Calculated properties

1. reaction Ir(C2H4)2(acac)* → Ir(CH3C(O)CC(CH3)O)(C2H4)2* + H* on Ir(111) precovered with 2.5 acac per nm², 1.61 nm² cell, acac: acetylacetonate: RPBE//rev-vdW-DF2 (remark: the barrier may be far too high, as the path may not begin at the reactant's lowest pose; it binds differently on the clean surface) ΔE$_{a}$,app (covered − clean), with gas-phase reference states 4.03 eV
2. reaction AlH3(N(CH3)3)* → AlH3* + N(CH3)3* on Ru(0001) precovered with 3.1 Me-amd per nm², 1.59 nm² cell, Me-amd: N,N'-dimethylacetamidinate: rev-vdW-DF2 (remark: this method missed its lab check on clean surfaces' barriers; the barrier may be too high, as the path starts above the reactants' lowest state; the clean surface's cell may differ in width) ΔE$_{a}$,app (covered − clean), with gas-phase reference states 1.27 eV
3. O$_{2}$* → 2 O* on Rh(111) with 1.9 nm⁻² of preadsorbed MeCp, 1.57 nm² cell: optB88-vdW//rev-vdW-DF2 (remark: the same calculation in rev-vdW-DF2 missed its lab check on clean surfaces' barriers; the clean surface's value is doubtful; the clean surface's cell may differ in width) ΔE$_{a}$,app (covered − clean), with gas-phase reference states -0.25 eV